{"compound": "CaLaCu2As2", "space_group": "P-3m1", "method": "SevenNet-0 (machine-learned potential)", "single-crystal elastic constant C44 [GPa]": 21.27, "Poisson's ratio (Hill)": 0.344, "longitudinal wave velocity of the polycrystalline aggregate [km s⁻¹]": 4.123, "aggregate shear-wave velocity VS [km s⁻¹]": 2.009, "Debye characteristic temperature from elastic data [K]": 244.6}
{"compound": "CdY2SiO6", "space_group": "R-3", "method": "SevenNet-l3i5 (machine-learned potential)", "single-crystal elastic constant C44 [GPa]": 36.14, "Poisson's ratio (Hill)": 0.334, "longitudinal wave velocity of the polycrystalline aggregate [km s⁻¹]": 5.839, "aggregate shear-wave velocity VS [km s⁻¹]": 2.913, "Debye characteristic temperature from elastic data [K]": 423.1}
{"compound": "Sc4Zn3Si", "space_group": "R-3m", "method": "PET-MAD-S 1.6 (machine-learned potential)", "single-crystal elastic constant C44 [GPa]": 36.94, "Poisson's ratio (Hill)": 0.272, "longitudinal wave velocity of the polycrystalline aggregate [km s⁻¹]": 5.434, "aggregate shear-wave velocity VS [km s⁻¹]": 3.043, "Debye characteristic temperature from elastic data [K]": 383.1}
{"compound": "LaCu4Ag2 intermetallic", "space_group": "I4/mmm", "method": "PET-OMAD-S (machine-learned potential)", "single-crystal elastic constant C44 [GPa]": 16.62, "Poisson's ratio (Hill)": 0.371, "longitudinal wave velocity of the polycrystalline aggregate [km s⁻¹]": 3.916, "aggregate shear-wave velocity VS [km s⁻¹]": 1.776, "Debye characteristic temperature from elastic data [K]": 235.6}